First-principles data

Crystal, Symmetry, Theory, Mass density [g cm⁻³], Average distance from each atom to its closest neighbor [Å], a-axis lattice constant [Å], Lattice constant c [Å], Average distance from the Ta site to its 6 nearest neighbors [Å]
Sr2TaSnO6, P4/mmm, r²SCAN, 6.625, 2.183, 5.912, 4.094, 1.993